Computed values

regular Si–O bond near the interface between amorphous SiO2 and amorphous La2O3 on top of it, 2.7 Å into the amorphous SiO2 from interface 1, total charge 0, reaction: Si-O + NH3 → Si-NH2 + H-O by r²SCAN+rVV10 (remark: one path at one site in one model; not checked against measurements) → relative energy of the initial state (zero: separated neutral site and NH3 gas molecule) -0.74 eV, energy at the top of the minimum-energy path relative to the unreacted neutral site and isolated NH3 1.93 eV, formation energy of the final state from the neutral site and gas-phase NH3 -0.64 eV